Computed values

| compound | system | method | remark | core-level Al 2p3/2 binding energy (from the vacuum level of the adsorbate-free surface, calibrated to one measured line) [eV] |
|---|---|---|---|---|
| amorphous Al2O3 with 7.2 F atoms/nm² | surface Al atom (bonded to F and 4 O, and to N of the adsorbate; 1.7 Å below the adsorbate-free surface's top heavy atom) beside intact adsorbed N2H4, θ = 0.90 nm⁻² | r2SCAN ΔSCF on r2SCAN+rVV10 geometries | its lab check passed, but had no case like this; one small patch, and a learned potential made the glass; the surface is metastable, as it has a lower form; its calibration, in a metal, may not carry over | 81.69 |